DFT results

rev-vdW-DF2//r2SCAN+rVV10 predicts that the reaction HfCl4 → HfCl3* + Cl* at a full inhibitor layer of benzenethiol (bound by PhSH → C6H5S* + ½ H2; 1.9 per nm²), less one molecule per cell, on bare Ru(0001) (1.57 nm² cell) (remark: not checked against measurements) has a transition-state energy (relative to the separated reactants) of -2.26 eV, an activation barrier (from the adsorbed state) of 0.27 eV, a shift of the transition-state energy by the inhibitor (inhibited less uninhibited surface, each at its best site) of 0.06 eV and a reaction energy (from the separated reactants to the adsorbed products) of -2.38 eV. r2SCAN+rVV10 predicts that the reaction Ru(tmm)(CO)3 → Ru(tmm)(CO)2* + CO (Ru(tmm)(CO)3 = tricarbonyl(trimethylenemethane)ruthenium) on NH<sub>2</sub>/H-terminated Si(100)-(2×1) (one of each per dimer, all NH<sub>2</sub> on the same side of the dimer row) (1.18 nm² cell) has a Ru-N distance at the transition state (a bond that the reaction forms) of 2.78 Å, a Ru-C distance at the transition state (a bond that the reaction breaks) of 2.61 Å, a lower bound on the transition state's imaginary frequency of 129 cm-1 and a zero-point correction to the transition-state energy (relative to the separated reactants) of -0.03 eV. optB88-vdW//r2SCAN+rVV10 gives tricarbonyl(1,3-cyclohexadiene)ruthenium adsorbed on a full inhibitor layer of aniline (bound by aniline → C6H6N* + ½ H2; 5.4 per nm²) on pristine Cu(111) (1.48 nm² cell) (remark: not checked against measurements) a molecular adsorption energy (negative if bound) of -0.58 eV. r2SCAN+rVV10 gives the reaction MoCl5 → MoCl4* + Cl* at a full inhibitor layer of 3-hexyne (bound by hexyne + H* → C6H11*; 2.8 per nm²) on wurtzite CoO(0001) with 5.7 bridging OH per nm² (a model of cobalt's native oxide) (1.40 nm² cell) (remark: not checked against measurements) a reaction energy (from the separated reactants to the adsorbed products) of -1.01 eV. transition-state theory on optB88-vdW//r2SCAN+rVV10 gives the reaction hexyne → C6H10* (in which its C bonds to the surface's N; hexyne = 3-hexyne) on clean distorted cubic-phase TaN(100) (1.54 nm² cell, gas at 10 Pa) (remark: r2SCAN+rVV10 missed its lab check on sticking probabilities; a structure isn't fully relaxed; its electronic state is in doubt; the ideal slab's distortion is peculiar to this cell; the product can fall back, so it assumes a further step that takes 1 s; with estimated vibrations) a log10 of the net rate per site in s⁻¹, ignoring competing reactions (150 °C) of -4.8, a log10 of the net rate per site in s⁻¹, ignoring competing reactions (250 °C) of -4.0, a log10 of the net rate per site in s⁻¹, ignoring competing reactions (350 °C) of -3.6 and a log10 of the net rate per site in s⁻¹, ignoring competing reactions (450 °C) of -3.3. transition-state theory on optB88-vdW//r2SCAN+rVV10 (no better than guessing on published processes) gives the initial uptake of tetrakis(dimethylamido)hafnium with no inhibitor on bare W(110) versus β-Si3N4(0001) with 6.0 Si-H and 6.0 NH per nm² (precursor at 10 Pa) (remark: r2SCAN+rVV10 missed its lab check on sticking probabilities; first steps on ideal surfaces, not a film's selectivity; this approach missed its lab check on selectivity; uptake on W(110) may be too high) a log10 of the uptake rate on W(110) over that on H-terminated Si3N4 (150 °C) of 14.0, a log10 of the uptake rate on W(110) over that on H-terminated Si3N4 (250 °C) of 13.5 and a log10 of the uptake rate on W(110) over that on H-terminated Si3N4 (350 °C) of 13.0. transition-state theory on rev-vdW-DF2//r2SCAN+rVV10 gives the reaction Hf(NMe2)4 → C8H23HfN4* + H* (by C-H scission; Hf(NMe2)4 = tetrakis(dimethylamido)hafnium) at a full inhibitor layer of FC6H4NH2 (bound by FC6H4NH2 → C6H5NF* + ½ H2; 2.7 per nm²) on pristine W(110) (1.48 nm² cell, gas at 10 Pa) (remark: not checked against measurements; a product has no bond to the surface, and might desorb; other bonds change too; with estimated vibrations) a log10 of the net rate per site in s⁻¹, ignoring competing reactions (150 °C) of 4.1, a log10 of the net rate per site in s⁻¹, ignoring competing reactions (250 °C) of 4.1 and a log10 of the net rate per site in s⁻¹, ignoring competing reactions (350 °C) of 3.9. r2SCAN+rVV10 gives tetrakis(dimethylamido)hafnium adsorbed on a full inhibitor layer of pyridine (bound by pyridine → C5H4N* + ½ H2; 4.2 per nm²), less one molecule per cell, on pristine Pt(111) (1.67 nm² cell) (remark: not checked against measurements) a molecular adsorption energy (negative if bound) of -0.98 eV. transition-state theory on HSE06-D3(BJ)//r2SCAN+rVV10 gives the reaction O-H* + MoCp2H2 → O-MoH(C5H5)2* + H2 (MoCp2H2 = bis(cyclopentadienyl)dihydridomolybdenum) on a-Ta<sub>2</sub>O<sub>5</sub> (4.7 OH/nm²) (1.27 nm² cell, gas at 10 Pa) (remark: not checked against measurements; a structure isn't fully relaxed; one patch of a glass that a learned potential made; the slab has a lower form) a Arrhenius activation energy of desorption of the gaseous product (250 °C) of 0.00 eV and a log10 of the rate constant of desorption of the gaseous product in s⁻¹ (250 °C) of 12.6. transition-state theory on HSE06-D3(BJ)//r2SCAN+rVV10 gives H2 adsorbed on OH-terminated amorphous HfO2 (6.7 groups/nm²) with Mo(CO)5* from Mo(CO)6 adsorption (CO given off as the byproduct) (slab cell with a surface area of 1.19 nm²) (remark: not checked against measurements; one patch of a glass that a learned potential made) a log10 of the rate constant of molecular desorption in s⁻¹ (150 °C) of 12.8, a log10 of the rate constant of molecular desorption in s⁻¹ (250 °C) of 12.9, a log10 of the rate constant of molecular desorption in s⁻¹ (350 °C) of 13.0 and a log10 of the rate constant of molecular desorption in s⁻¹ (450 °C) of 13.0. rev-vdW-DF2//r2SCAN+rVV10 predicts that (ethylcyclopentadienyl)(pyrrolyl)ruthenium adsorbed on a full inhibitor layer of (dimethylamino)trimethylsilane (bound by SiMe3(NMe2) + H* → SiC3H9* + C2H7N; 2.8 per nm²), less one molecule per cell, on amorphous SiO2 with 4.1 OH per nm² (1.45 nm² cell) (remark: not checked against measurements; one patch of a glass that a learned potential made; the slab has a lower form) has a molecular adsorption energy (negative if bound) of -0.64 eV. transition-state theory on r2SCAN+rVV10 gives the reaction O-[C3H9Si]* + HfCl4 → O-HfCl3* + [C3H9Si]Cl at a full inhibitor layer of (dimethylamino)trimethylsilane (bound by SiMe3(NMe2) + H* → SiC3H9* + C2H7N; 3.3 per nm²) on Si0.5Ge0.5(100), with OH on each dimer's Si and H on its Ge, on alternate sides of the row (1.22 nm² cell, gas at 10 Pa) (remark: not checked against measurements; a higher saddle may lie on the way; one random arrangement of the alloy; with estimated vibrations) a Arrhenius activation energy of the reaction from the adsorbed state (250 °C) of 2.59 eV, a log10 of the prefactor of the reaction from the adsorbed state in s⁻¹ (250 °C) of 12.2, a log10 of the rate constant of the reaction from the adsorbed state in s⁻¹ (250 °C) of -12.7, a log10 of the reverse rate constant in s⁻¹ (250 °C) of 7.4 and a log10 of the reaction probability per collision (250 °C) of -26.9. transition-state theory on HSE06-D3(BJ)//r2SCAN+rVV10 gives the reaction [C6H6N]* + HfCl4 → Cl* + [C6H6N]HfCl3 at a full inhibitor layer of aniline (bound by aniline → C6H6N* + H*; 2.7 per nm²), less one molecule per cell, on amorphous Al<sub>2</sub>O<sub>3</sub> with no terminating surface groups (1.11 nm² cell, gas at 10 Pa) (remark: not checked against measurements; from a constrained structure, not a true saddle; one patch of a glass that a learned potential made; the products lie above the transition state; with estimated vibrations) a log10 of the net rate per site in s⁻¹, ignoring competing reactions (150 °C) of -9.1, a log10 of the net rate per site in s⁻¹, ignoring competing reactions (250 °C) of -3.9 and a log10 of the net rate per site in s⁻¹, ignoring competing reactions (350 °C) of -1.0. transition-state theory on r2SCAN+rVV10 gives the reaction MoF6 → MoF5* + F* on bare CoSi<sub>2</sub>(111) with the surface stacking sequence Si/Co/Si (1.10 nm² cell, gas at 10 Pa) (remark: this method missed its lab check on sticking probabilities; a higher saddle may lie on the way; a lower path may exist; a structure isn't fully relaxed; includes a rearrangement of the surface; other bonds change too; the adsorbed molecule has a nearly broken bond; the saddle covers only part of the step; the saddle may be that of another motion) a Arrhenius activation energy of the reaction from the adsorbed state (250 °C) of 0.64 eV, a log10 of the prefactor of the reaction from the adsorbed state in s⁻¹ (250 °C) of 13.0, a log10 of the rate constant of the reaction from the adsorbed state in s⁻¹ (250 °C) of 6.8 and a log10 of the forward rate per site in s⁻¹, ignoring the reverse reaction (250 °C) of 4.2. r2SCAN+rVV10 gives the reaction Ru(tmm)(CO)3 → Ru(tmm)(CO)2* + CO (Ru(tmm)(CO)3 = tricarbonyl(trimethylenemethane)ruthenium) at a full inhibitor layer of octylphosphonic acid (bound by OctPO3H2 + NH2* → PC8H18O3* + NH3; 4.3 per nm²), less one molecule per cell, on amorphous Si<sub>3</sub>N<sub>4</sub> surface with 4.3 NH<sub>2</sub> nm⁻² and 4.3 NH nm⁻² (1.16 nm² cell) (remark: not checked against measurements; a lower path may exist; a structure isn't fully relaxed; energies may be too low, as the slab itself rearranged; from a constrained structure, not a true saddle; its edge-sharing tetrahedra may be unusually reactive; one patch of a glass that a learned potential made; the reference layer relaxed to a lower form; the slab has a lower form) a transition-state energy (relative to the separated reactants) of 6.14 eV, an activation barrier (from the adsorbed state) of 6.84 eV and a shift of the transition-state energy by the inhibitor (inhibited less uninhibited surface, each at its best site) of 5.22 eV. optB88-vdW//r2SCAN+rVV10 predicts that the reaction Ru(tmm)(CO)3 → Ru(tmm)(CO)2* + CO* (Ru(tmm)(CO)3 = tricarbonyl(trimethylenemethane)ruthenium) on pristine TiC(100) (1.21 nm² cell) (remark: r2SCAN+rVV10 missed its lab check on barriers) has a transition-state energy (relative to the separated reactants) of -0.73 eV. r2SCAN+rVV10 predicts that MoCl5 adsorbed on a full inhibitor layer of (dimethylamino)trimethylsilane (bound by SiMe3(NMe2) + H* → SiC3H9* + C2H7N; 2.3 per nm²), less one molecule per cell, on rutile SnO<sub>2</sub>(110) terminated by 4.7 terminal and 4.7 bridging OH groups per nm² (1.29 nm² cell) (remark: sensitive to the slab's thickness) has a shortest distance from the molecule's Cl to the surface's H of 2.28 Å, a shortest distance from the molecule's Mo to the surface's O of 2.08 Å, a height of the precursor's Mo above the undisturbed layer's top heavy atom of -0.3 Å and a net Bader charge of the adsorbed molecule of -0.19 e. transition-state theory on r2SCAN+rVV10 gives the reaction SiC5H14N* → SiC4H12N* + CH* + H* at a full inhibitor layer of (dimethylamino)trimethylsilane (bound by SiMe3(NMe2) → SiC5H14N* + ½ H2; 1.9 per nm²) on bare Ir(111) (1.59 nm² cell) (remark: this method missed its lab check on layers' densities and losses; faster ways of decomposing weren't searched; other bonds change too; the product can fall back, so it assumes a further step that takes 1 s; the products may lie far above their lowest places; with estimated vibrations) a log10 of the net rate per site in s⁻¹, ignoring competing reactions (150 °C) of 8.3, a log10 of the net rate per site in s⁻¹, ignoring competing reactions (250 °C) of 9.2, a log10 of the net rate per site in s⁻¹, ignoring competing reactions (350 °C) of 9.5 and a log10 of the net rate per site in s⁻¹, ignoring competing reactions (450 °C) of 8.4. transition-state theory on r2SCAN+rVV10 gives the reaction Mo(NMe2)4 → Mo(NMe2)3* + NMe2* (Mo(NMe2)4 = tetrakis(dimethylamido)molybdenum) on amorphous WO3 with 4.1 OH per nm² (a model of tungsten's native oxide) (1.46 nm² cell, gas at 10 Pa) (remark: this method missed its lab check on sticking probabilities; from a constrained structure, not a true saddle; its electronic state is in doubt; one patch of a glass that a learned potential made; the product can fall back, so it assumes a further step that takes 1 s; with estimated vibrations) a log10 of the net rate per site in s⁻¹, ignoring competing reactions (150 °C) of 3.5, a log10 of the net rate per site in s⁻¹, ignoring competing reactions (250 °C) of 3.1, a log10 of the net rate per site in s⁻¹, ignoring competing reactions (350 °C) of 0.8 and a log10 of the net rate per site in s⁻¹, ignoring competing reactions (450 °C) of -1.5. transition-state theory on rev-vdW-DF2//r2SCAN+rVV10 gives the reaction MoCl5 → MoCl4* + Cl* on Ge(100)-(2×1), with one H on each dimer atom (1.28 nm² cell, gas at 10 Pa) (remark: this method missed its lab check on sticking probabilities; a lower path may exist; an electron probably moves on adsorption; the product can fall back, so it assumes a further step that takes 1 s; with estimated vibrations) a log10 of the net rate per site in s⁻¹, ignoring competing reactions (150 °C) of -3.3, a log10 of the net rate per site in s⁻¹, ignoring competing reactions (250 °C) of -4.5, a log10 of the net rate per site in s⁻¹, ignoring competing reactions (350 °C) of -5.8 and a log10 of the net rate per site in s⁻¹, ignoring competing reactions (450 °C) of -6.8. transition-state theory on optB88-vdW//r2SCAN+rVV10 gives the reaction [C5H7O2]* + Ru(cymene)(chd) → [C5H7O2]Ru(cymene)* + chd (Ru(cymene)(chd) = (1,3-cyclohexadiene)(p-cymene)ruthenium) at a full inhibitor layer of acetylacetone (enol) (bound by Hacac → C5H7O2* + ½ H2; 3.4 per nm²), less one molecule per cell, on pristine TiN(100) (1.78 nm² cell, gas at 10 Pa) (remark: not checked against measurements; a higher saddle may lie on the way; from a constrained structure, not a true saddle; with estimated vibrations) a log10 of the reaction probability per collision (250 °C) of -25.7. transition-state theory on r2SCAN+rVV10 gives the reaction [O]* + Mo(cht)(CO)3 → [O]Mo(cht)(CO)2* + CO (Mo(cht)(CO)3 = tricarbonyl(cycloheptatriene)molybdenum) at a full inhibitor layer of acetic acid (bound by AcOH → C2H3O* + O* + ½ H2; 3.9 per nm²) on pristine Mo(110) (1.54 nm² cell, gas at 10 Pa) (remark: not checked against measurements; from a constrained structure, not a true saddle; with estimated vibrations) a Arrhenius activation energy of the reaction from the adsorbed state (250 °C) of 1.07 eV, a log10 of the prefactor of the reaction from the adsorbed state in s⁻¹ (250 °C) of 9.7, a log10 of the rate constant of the reaction from the adsorbed state in s⁻¹ (250 °C) of -0.6 and a log10 of the reaction probability per collision (250 °C) of -12.7. transition-state theory on optB88-vdW//r2SCAN+rVV10 predicts that (cyclopentadienyl)tris(dimethylamido)hafnium adsorbed on pristine NiAl(110) (0.92 nm² cell) (remark: not checked against measurements; crowded by its periodic images) has a Arrhenius activation energy of molecular desorption (250 °C) of 1.29 eV, a log10 of the rate constant of molecular desorption in s⁻¹ (150 °C) of 7.9, a log10 of the rate constant of molecular desorption in s⁻¹ (250 °C) of 10.8 and a log10 of the rate constant of molecular desorption in s⁻¹ (350 °C) of 12.8. optB88-vdW//r2SCAN+rVV10 predicts that HfCl4 adsorbed on a full inhibitor layer of (dimethylamino)trimethylsilane (bound by SiMe3(NMe2) → SiC4H12N* + CH3*; 1.1 per nm²) on bare WC(0001), ending in W (0.88 nm² cell) (remark: not checked against measurements) has a molecular adsorption energy (negative if bound) of -1.83 eV.